Task: estimate the r2SCAN+D3(BJ)-ATM result for LaScTaNbO8 (Cm) (1 + 1 superlattice).
Answer: direction-averaged hole mass mh (harmonic mean) 3.877 m0

Q: What does DFT-PBEsol give for Zn4TeSeS2 (Cm, no. 8) (SL with (m, n) = (1, 1))?
A: The direction-averaged hole mass mh (harmonic mean) is 0.299 m0.